| crystal | system | theory | remark | log₁₀ of the rate coefficient in cm³ molecule⁻¹ s⁻¹ at 100 °C in the high-pressure limit | log₁₀ of the rate coefficient in cm³ molecule⁻¹ s⁻¹ at 200 °C in the high-pressure limit | log₁₀ of the rate coefficient in cm³ molecule⁻¹ s⁻¹ at 300 °C in the high-pressure limit | log₁₀ of the rate coefficient in cm³ molecule⁻¹ s⁻¹ at 400 °C in the high-pressure limit |
|---|---|---|---|---|---|---|---|
| the gas-phase reaction Al(CH3CH(CH3)O)(CH3)2 + Si(NH2)4 → Al(CH3)2(NH2) + Si(NH2)3(OCH(CH3)2) | second reactant: a molecular model of an amino group; surface modeled: silicon nitride | transition-state theory with Eckart tunneling on r²SCAN-D4//ωB97X-D3(BJ) | not checked against measurements; the pair has a much lower bound form, so the molecule may stay on the site instead; overstated, as the saddle lies below the reactants | -9.9 | -11.2 | -12.2 | -12.8 |